Calculated properties

antipolar orthorhombic (Pbca) Hf0.5Zr0.5O2 with S on 1.56% of the anion sites, fully relaxed, single Hf₁₆Zr₁₆O₆₃S SQS | r²SCAN+rVV10 | average Bader charge of Hf 2.72 e | average Bader charge of Zr 2.69 e | average Bader charge of O -1.35 e | average Bader charge of S -1.14 e